First-principles data

r²SCAN+rVV10 predicts that orthorhombic titanium tritelluride (TiTe₃) (#63) has a layer thickness between outermost nuclei of 6.55 Å, a layer spacing in the crystal of 10.01 Å and a shortest contact between layers of 3.97 Å.
r²SCAN gives the (100) surface of MoCr2MnAl2 (P4mm) (ending in MoCrAl over CrMnAl and, on the other side, ending in CrMnAl over MoCrAl) a mean surface energy of 2.15 J/m² and a mean tensile surface stress averaged over directions of 1.5 N/m.